Calculated properties

We ran r2SCAN meta-GGA on cubic Co6Zr2C (Fm-3m) and found that its Drude plasma frequency is 2.40 eV, its RMS Fermi velocity is 2.96 ×10⁵ m/s, its ρ·λ is 26.9 ×10⁻¹⁶ Ω m² and its current spin polarization is -74 %.

We ran r2SCAN meta-GGA on MnCoZn2 (I4/mmm) and found that its Drude plasma frequency is 4.10 eV, its RMS Fermi velocity is 5.05 ×10⁵ m/s, its ρ·λ is 15.5 ×10⁻¹⁶ Ω m², its ħω_p,min is 1.50 eV, its ωp,max is 4.90 eV and its product of resistivity and electron mean free path along the most favourable axis is 11.0 ×10⁻¹⁶ Ω m².

We ran r2SCAN meta-GGA on hexagonal Zn2Zr (P6_3/mmc) and found that its Drude plasma frequency is 2.67 eV, its RMS Fermi velocity is 4.24 ×10⁵ m/s, its ρ·λ is 30.7 ×10⁻¹⁶ Ω m², its ħω_p,min is 1.94 eV, its ωp,max is 2.97 eV and its product of resistivity and electron mean free path along the most favourable axis is 25.3 ×10⁻¹⁶ Ω m².

We ran r2SCAN meta-GGA on monoclinic Al2Ga4Zn5 (C2/m) and found that its Drude plasma frequency is 6.95 eV, its RMS Fermi velocity is 10.0 ×10⁵ m/s, its ρ·λ is 11.0 ×10⁻¹⁶ Ω m², its ħω_p,min is 6.11 eV, its ωp,max is 7.48 eV and its product of resistivity and electron mean free path along the most favourable axis is 9.98 ×10⁻¹⁶ Ω m².

When orthorhombic GaMn5Ti6 (Immm) is calculated with r2SCAN meta-GGA, the Drude plasma frequency is 3.38 eV, the RMS Fermi velocity is 2.69 ×10⁵ m/s, the ρ·λ is 13.3 ×10⁻¹⁶ Ω m², the ħω_p,min is 3.08 eV, the ωp,max is 3.79 eV and the product of resistivity and electron mean free path along the most favourable axis is 10.3 ×10⁻¹⁶ Ω m².

When orthorhombic RhFe4Y2B4 (Fmmm) is calculated with r2SCAN meta-GGA, the Drude plasma frequency is 2.32 eV, the RMS Fermi velocity is 2.52 ×10⁵ m/s, the ρ·λ is 26.5 ×10⁻¹⁶ Ω m², the ħω_p,min is 2.07 eV, the ωp,max is 2.69 eV and the product of resistivity and electron mean free path along the most favourable axis is 19.8 ×10⁻¹⁶ Ω m².

We ran r2SCAN+rVV10 on RbHg2F8 (C2/m) and found that its Drude plasma frequency is 0.42 eV, its RMS Fermi velocity is 0.37 ×10⁵ m/s, its ρ·λ is 115 ×10⁻¹⁶ Ω m², its ħω_p,min is 0.18 eV, its ωp,max is 0.51 eV and its product of resistivity and electron mean free path along the most favourable axis is 77.9 ×10⁻¹⁶ Ω m².

We ran r2SCAN+rVV10 on trigonal Ni3SrBa (P3m1) and found that its Drude plasma frequency is 2.85 eV, its RMS Fermi velocity is 3.44 ×10⁵ m/s, its ρ·λ is 23.9 ×10⁻¹⁶ Ω m², its ħω_p,min is 2.18 eV, its ωp,max is 3.13 eV and its product of resistivity and electron mean free path along the most favourable axis is 19.7 ×10⁻¹⁶ Ω m².

We ran r2SCAN meta-GGA on tetragonal Rh6HfSb (P4/mmm) and found that its Drude plasma frequency is 4.38 eV, its RMS Fermi velocity is 4.43 ×10⁵ m/s, its ρ·λ is 12.1 ×10⁻¹⁶ Ω m², its ħω_p,min is 4.17 eV, its ωp,max is 4.77 eV and its product of resistivity and electron mean free path along the most favourable axis is 10.3 ×10⁻¹⁶ Ω m².

When Pd5CuBi2 (Pmma) is calculated with r2SCAN meta-GGA, the Drude plasma frequency is 3.69 eV, the RMS Fermi velocity is 4.15 ×10⁵ m/s, the ρ·λ is 17.7 ×10⁻¹⁶ Ω m², the ħω_p,min is 3.14 eV, the ωp,max is 4.19 eV and the product of resistivity and electron mean free path along the most favourable axis is 15.8 ×10⁻¹⁶ Ω m².

We ran r2SCAN meta-GGA on cubic InPd3 (Pm-3m) and found that its Drude plasma frequency is 5.21 eV, its RMS Fermi velocity is 4.69 ×10⁵ m/s and its ρ·λ is 10.0 ×10⁻¹⁶ Ω m².

When Rb2AlTe3O12 (R-3m) is calculated with r2SCAN meta-GGA, the Drude plasma frequency is 0.78 eV, the RMS Fermi velocity is 1.00 ×10⁵ m/s, the ρ·λ is 86.7 ×10⁻¹⁶ Ω m², the ħω_p,min is 0.62 eV, the ωp,max is 1.03 eV and the product of resistivity and electron mean free path along the most favourable axis is 52.6 ×10⁻¹⁶ Ω m².

We ran r2SCAN meta-GGA on BaPd2InSi (P4/nmm) and found that its Drude plasma frequency is 4.25 eV, its RMS Fermi velocity is 4.80 ×10⁵ m/s, its ρ·λ is 14.3 ×10⁻¹⁶ Ω m², its ħω_p,min is 3.38 eV, its ωp,max is 4.63 eV and its product of resistivity and electron mean free path along the most favourable axis is 11.8 ×10⁻¹⁶ Ω m².

We ran r2SCAN meta-GGA on monoclinic Bi2AlAu3 (Pm) and found that its Drude plasma frequency is 6.42 eV, its RMS Fermi velocity is 9.98 ×10⁵ m/s, its ρ·λ is 12.6 ×10⁻¹⁶ Ω m², its ħω_p,min is 5.20 eV, its ωp,max is 7.07 eV and its product of resistivity and electron mean free path along the most favourable axis is 10.8 ×10⁻¹⁶ Ω m².

When tetragonal ordered BaMg0.8Zn0.2 (P4/mmm) is calculated with r2SCAN meta-GGA, the Drude plasma frequency is 3.72 eV, the RMS Fermi velocity is 5.25 ×10⁵ m/s, the ρ·λ is 19.4 ×10⁻¹⁶ Ω m², the ħω_p,min is 3.47 eV, the ωp,max is 3.83 eV and the product of resistivity and electron mean free path along the most favourable axis is 17.6 ×10⁻¹⁶ Ω m².

When Ti2TaIr (P42/mmc) is calculated with r2SCAN meta-GGA, the Drude plasma frequency is 3.90 eV, the RMS Fermi velocity is 3.71 ×10⁵ m/s, the ρ·λ is 12.6 ×10⁻¹⁶ Ω m², the ħω_p,min is 3.72 eV, the ωp,max is 3.99 eV and the product of resistivity and electron mean free path along the most favourable axis is 12.1 ×10⁻¹⁶ Ω m².

When Zr2MnZn3 (R-3m) is calculated with r2SCAN meta-GGA, the Drude plasma frequency is 2.15 eV, the RMS Fermi velocity is 1.86 ×10⁵ m/s, the ρ·λ is 22.2 ×10⁻¹⁶ Ω m², the ħω_p,min is 1.91 eV, the ωp,max is 2.25 eV and the product of resistivity and electron mean free path along the most favourable axis is 19.3 ×10⁻¹⁶ Ω m².

We ran r2SCAN meta-GGA on tetragonal GaZn2Au4Sr2 (I4/mmm) and found that its Drude plasma frequency is 5.94 eV, its RMS Fermi velocity is 9.24 ×10⁵ m/s, its ρ·λ is 13.6 ×10⁻¹⁶ Ω m², its ħω_p,min is 5.89 eV, its ωp,max is 5.96 eV and its product of resistivity and electron mean free path along the most favourable axis is 13.4 ×10⁻¹⁶ Ω m².

We ran r2SCAN meta-GGA on monoclinic Mn5Ge3 (C2/c) and found that its Drude plasma frequency is 3.17 eV, its RMS Fermi velocity is 3.15 ×10⁵ m/s, its ρ·λ is 19.6 ×10⁻¹⁶ Ω m², its ħω_p,min is 3.02 eV, its ωp,max is 3.30 eV and its product of resistivity and electron mean free path along the most favourable axis is 19.2 ×10⁻¹⁶ Ω m².

When monoclinic Au5Cu2 (C2/c) is calculated with r2SCAN meta-GGA, the Drude plasma frequency is 7.52 eV, the RMS Fermi velocity is 10.8 ×10⁵ m/s, the ρ·λ is 9.76 ×10⁻¹⁶ Ω m², the ħω_p,min is 7.13 eV, the ωp,max is 7.75 eV and the product of resistivity and electron mean free path along the most favourable axis is 9.16 ×10⁻¹⁶ Ω m².

We ran r2SCAN meta-GGA on cubic praseodymium dihydride (Fm-3m) and found that its Drude plasma frequency is 4.25 eV, its RMS Fermi velocity is 6.17 ×10⁵ m/s and its ρ·λ is 17.0 ×10⁻¹⁶ Ω m².

We ran r2SCAN meta-GGA on tetragonal InZrSc2O (P4/mmm) and found that its Drude plasma frequency is 3.14 eV, its RMS Fermi velocity is 3.18 ×10⁵ m/s, its ρ·λ is 17.7 ×10⁻¹⁶ Ω m², its ħω_p,min is 3.00 eV, its ωp,max is 3.41 eV and its product of resistivity and electron mean free path along the most favourable axis is 16.4 ×10⁻¹⁶ Ω m².

When hexagonal CdMgEu (P-62m) is calculated with r2SCAN meta-GGA, the Drude plasma frequency is 3.13 eV, the RMS Fermi velocity is 3.47 ×10⁵ m/s, the ρ·λ is 19.8 ×10⁻¹⁶ Ω m², the ħω_p,min is 2.71 eV, the ωp,max is 3.84 eV and the product of resistivity and electron mean free path along the most favourable axis is 13.4 ×10⁻¹⁶ Ω m².

When monoclinic Ga3Pt2Sr4 (C2/m) is calculated with r2SCAN meta-GGA, the Drude plasma frequency is 2.91 eV, the RMS Fermi velocity is 4.87 ×10⁵ m/s, the ρ·λ is 30.6 ×10⁻¹⁶ Ω m², the ħω_p,min is 2.26 eV, the ωp,max is 3.70 eV and the product of resistivity and electron mean free path along the most favourable axis is 21.2 ×10⁻¹⁶ Ω m².

When La4MgPd (F-43m) is calculated with r2SCAN meta-GGA, the Drude plasma frequency is 1.28 eV, the RMS Fermi velocity is 1.41 ×10⁵ m/s and the ρ·λ is 45.9 ×10⁻¹⁶ Ω m².

When monoclinic AlGd2Ge2 (C2/c) is calculated with r2SCAN meta-GGA, the Drude plasma frequency is 3.34 eV, the RMS Fermi velocity is 6.56 ×10⁵ m/s, the ρ·λ is 31.1 ×10⁻¹⁶ Ω m², the ħω_p,min is 2.24 eV, the ωp,max is 4.33 eV and the product of resistivity and electron mean free path along the most favourable axis is 20.6 ×10⁻¹⁶ Ω m².

We ran r2SCAN meta-GGA on orthorhombic Pd4YP2 (Pnma) and found that its Drude plasma frequency is 2.84 eV, its RMS Fermi velocity is 4.06 ×10⁵ m/s, its ρ·λ is 26.2 ×10⁻¹⁶ Ω m², its ħω_p,min is 1.12 eV, its ωp,max is 4.03 eV and its product of resistivity and electron mean free path along the most favourable axis is 13.7 ×10⁻¹⁶ Ω m².

When Sr4CaAg2 (P21/m) is calculated with r2SCAN meta-GGA, the Drude plasma frequency is 2.40 eV, the RMS Fermi velocity is 3.12 ×10⁵ m/s, the ρ·λ is 29.1 ×10⁻¹⁶ Ω m², the ħω_p,min is 2.33 eV, the ωp,max is 2.45 eV and the product of resistivity and electron mean free path along the most favourable axis is 27.8 ×10⁻¹⁶ Ω m².

When monoclinic RhY2Sb (P2_1/m) is calculated with r2SCAN meta-GGA, the Drude plasma frequency is 1.80 eV, the RMS Fermi velocity is 3.87 ×10⁵ m/s, the ρ·λ is 62.7 ×10⁻¹⁶ Ω m², the ħω_p,min is 1.11 eV, the ωp,max is 2.28 eV and the product of resistivity and electron mean free path along the most favourable axis is 42.7 ×10⁻¹⁶ Ω m².

We ran r2SCAN meta-GGA on Ca5InAl2 (I4/mcm) and found that its Drude plasma frequency is 2.30 eV, its RMS Fermi velocity is 3.40 ×10⁵ m/s, its ρ·λ is 34.5 ×10⁻¹⁶ Ω m², its ħω_p,min is 2.03 eV, its ωp,max is 2.75 eV and its product of resistivity and electron mean free path along the most favourable axis is 26.1 ×10⁻¹⁶ Ω m².

We ran r2SCAN meta-GGA on cubic VCuO3 (Im-3) and found that its Drude plasma frequency is 2.09 eV, its RMS Fermi velocity is 2.43 ×10⁵ m/s, its ρ·λ is 29.7 ×10⁻¹⁶ Ω m² and its current spin polarization is 100 %.

We ran r2SCAN meta-GGA on tetragonal Pt4Rh4Nb (I4/mmm) and found that its Drude plasma frequency is 5.40 eV, its RMS Fermi velocity is 4.63 ×10⁵ m/s, its ρ·λ is 8.34 ×10⁻¹⁶ Ω m², its ħω_p,min is 5.37 eV, its ωp,max is 5.46 eV and its product of resistivity and electron mean free path along the most favourable axis is 8.11 ×10⁻¹⁶ Ω m².